DFT results

With GGA-PBEsol, we obtain for the (10$\bar{1}$0) face of Ca$_{4}$RhAu$_{3}$ in R$\bar{3}$m (slab thickness = 5.7 Å) a surface energy σ of 0.82 J/m².